Computed values

Within r2SCAN+rVV10, Ca9Bi2Te6 (P21/c) is found to have a shear modulus of 22 GPa and a Young's modulus of 55 GPa. Measurements on CuInTe2 (chalcopyrite, I-42d) find a Young's modulus of 64 GPa (ultrasound). CuAu-ordered CuInTe2 (P-4m2) was studied in r2SCAN+rVV10, where its shear modulus equals 21 GPa and its Young's modulus equals 57 GPa. Within r2SCAN+U, Ga2Mo3O12 (Ia-3d) is found to have a shear modulus of 32 GPa and a Young's modulus of 83 GPa. Lu6Nb3C8 (P1) was studied in r²SCAN, where its shear modulus equals 115 GPa and its Young's modulus equals 269 GPa. WTcIr2 (P4/mmm) was studied in r²SCAN, where its shear modulus equals 218 GPa and its Young's modulus equals 543 GPa. Ba2VReO8 (I-4) was studied in r²SCAN, where its shear modulus equals 23 GPa and its Young's modulus equals 62 GPa. Experiment gives Cu3Al (bcc, Im-3m) a Young's modulus of 81.4 GPa (polycrystal, 873 K). Cu3Al (Pmmn) was studied in r2SCAN+rVV10, where its shear modulus equals 55 GPa and its Young's modulus equals 148 GPa. VNi5 (P2/m) was studied in r²SCAN, where its shear modulus equals 92 GPa and its Young's modulus equals 241 GPa.